First-principles data

Compound & Symmetry & Method & Net moment [μB/atom] \\
\hline
LiTa₆Nb₁₂C₁₅S₆ & P31m, no. 157 & r2SCAN & 0.00 \\
scandium(III) telluride & P3̄1c, no. 163 & r²SCAN+rVV10 & 0.00 \\